[r²SCAN ΔSCF on r²SCAN+rVV10 geometries] (0001) face of wurtzite-structure ZnO after hydroxylation, carrying 5.6 OH bridges per nm², surface O atom (bonded to H and Zn, and to Sn of the adsorbate; donating an H bond to O; 0.6 Å above the adsorbate-free surface's top heavy atom) beside the adsorbed product of the step O-H* + SnMe(NMe2)3 → O-SnMe(NMe2)2* + HNMe2, coverage = 0.92/nm2 (remark: its lab check passed, but had no case like this; the slab has an unscreened polarization field; the slab's own field lowers the top's lines by roughly 0.2 eV against the substrate's; the product may have lower forms): O 1s core-level binding energy (CLBE, from the surface's pre-adsorption vacuum level, aligned to one measured peak) = 534.45 eV, E_B(O 1s) − E_B(substrate O 1s) = 1.17 eV, initial-state contribution to the substrate-referenced oxygen 1s binding-energy shift = 0.28 eV